First-principles data

| formula | symmetry | theory | remark | alloy formation enthalpy from the Cmmm parent compounds Nb2TiVO8 and Nb2TiVS8 [meV/atom] |
|---|---|---|---|---|
| VTiNb2S2O6 | No. 38 | PBEsol | doubtful: the cell and its end members may not have kept one structure | 128.7 |
| VTiNb2S5O3 | No. 8 | HSE06 | doubtful: it includes the strain energy of another functional's geometry | 6.837 |